HSE06 on r2SCAN+rVV10 geometries predicts that layered hexagonal phase of AlN with a lutetium cation fraction of 8.33%, constrained to stay flat (ε_xx = ε_yy = +3% referred to the wurtzite phase's (0001) plane, one SQS realization, Al44Lu4N48) (remark: not checked against measurements) has a valence-band maximum (VBM) position vs. that of the WZ film, with energies lined up at the anions of 1.07 eV and an E_CBM − E_CBM(wurtzite film), aligned at the anions of 0.61 eV.
HSE06 on r2SCAN+rVV10 geometries predicts that layered hexagonal (held flat) GaN with La on 33.3% of the cation sites (clamped to the wurtzite phase's (0001) plane at +1% biaxial strain, one quasi-random Ga32La16N48 cell) (remark: not checked against measurements) has a valence-band maximum (VBM) position vs. that of the WZ film, with energies lined up at the anions of 0.29 eV and an E_CBM − E_CBM(wurtzite film), aligned at the anions of -0.13 eV.